Calculated properties

## AlNa₃As₂ [Ibam, orthorhombic]
full matrix elements in PBEsol, on HSE06's bands results
electron mobility from full matrix elements: 310 cm²/(V s)

## ZrBaN₂ [P4/nmm, tetragonal]
full matrix elements in PBEsol, on HSE06's bands results
electron mobility from full matrix elements: 95 cm²/(V s)
hole mobility from full matrix elements: 38 cm²/(V s)

## LiTlCdSe3 [Cm]
full matrix elements in PBEsol, on HSE06's bands results
electron mobility from full matrix elements: 530 cm²/(V s)

## CdMgSe₂ [Pna2₁, orthorhombic], carriers: electrons
full matrix elements in PBEsol, on HSE06's bands results
electron mobility from full matrix elements: 340 cm²/(V s)

## BeCd₃Se₄ [P4̄3m, cubic]
full matrix elements in PBEsol, on HSE06's bands results
electron mobility from full matrix elements: 600 cm²/(V s)

## Cd₂SiS₄ [I4̄, tetragonal], carriers: both
full matrix elements in PBEsol, on HSE06's bands results
electron mobility from full matrix elements: 190 cm²/(V s)
hole mobility from full matrix elements: 13 cm²/(V s)

## InCu₂BSe₄ [I4̄, tetragonal]
full matrix elements in PBEsol, on HSE06's bands results
electron mobility from full matrix elements: 1300 cm²/(V s)

## ZnBeSi₂As₄ [I4̄, tetragonal]
full matrix elements in PBEsol, on HSE06's bands results
electron mobility from full matrix elements: 440 cm²/(V s)

## AlGaN₂ [P3m1, trigonal]
full matrix elements in PBEsol, on HSE06's bands results
electron mobility from full matrix elements: 1100 cm²/(V s)

## InCd₂NaTe₄ [I4̄2m, tetragonal]
full matrix elements in PBEsol, on HSE06's bands results
electron mobility from full matrix elements: 650 cm²/(V s)

## MgZrN2 [I41/amd]
full matrix elements in PBEsol, on HSE06's bands results
electron mobility from full matrix elements: 510 cm²/(V s)
hole mobility from full matrix elements: 150 cm²/(V s)

## CuAu-I AlGaAs₂, carriers: both
full matrix elements in PBEsol, on HSE06's bands results
electron mobility from full matrix elements: 1700 cm²/(V s)
hole mobility from full matrix elements: 260 cm²/(V s)

## defect chalcopyrite Ga₂CdSe₄ [I4̄, tetragonal]
full matrix elements in PBEsol, on HSE06's bands results
electron mobility from full matrix elements: 500 cm²/(V s)

## Al₂ZnGeN₄ [Pmn2₁, orthorhombic], carriers: both
full matrix elements in PBEsol, on HSE06's bands results
electron mobility from full matrix elements: 770 cm²/(V s)
hole mobility from full matrix elements: 33 cm²/(V s)

## SnGa₂MgN₄ [I4̄2m, tetragonal]
full matrix elements in PBEsol, on HSE06's bands results
electron mobility from full matrix elements: 1700 cm²/(V s)

## CaSeO₄ [I4₁/a, tetragonal]
full matrix elements in PBEsol, on HSE06's bands results
electron mobility from full matrix elements: 40 cm²/(V s)

## SnSrLi₂Te₄ [I4̄2m, tetragonal]
full matrix elements in PBEsol, on HSE06's bands results
electron mobility from full matrix elements: 100 cm²/(V s)

## AgHgCdAlS4 [I-4], carriers: electrons
full matrix elements in PBEsol, on HSE06's bands results
electron mobility from full matrix elements: 280 cm²/(V s)

## stannite GaZn₂CuSe₄ [I4̄2m, tetragonal]
full matrix elements in PBEsol, on HSE06's bands results
electron mobility from full matrix elements: 1200 cm²/(V s)
hole mobility from full matrix elements: 92 cm²/(V s)

## CdI2-type SnSe₂
full matrix elements in PBEsol, on HSE06's bands results
electron mobility from full matrix elements: 92 cm²/(V s)

## ZnKP [P6₃/mmc, hexagonal]
full matrix elements in PBEsol, on HSE06's bands results
electron mobility from full matrix elements: 410 cm²/(V s)

## Ga₂Ag₂SeS₃ [C2, monoclinic]
full matrix elements in PBEsol, on HSE06's bands results
electron mobility from full matrix elements: 600 cm²/(V s)
hole mobility from full matrix elements: 55 cm²/(V s)

## CdSiP₂ chalcopyrite
full matrix elements in PBEsol, on HSE06's bands results
electron mobility from full matrix elements: 520 cm²/(V s)

## Al₂GeSe [I4̄2d, tetragonal]
full matrix elements in PBEsol, on HSE06's bands results
electron mobility from full matrix elements: 270 cm²/(V s)
hole mobility from full matrix elements: 55 cm²/(V s)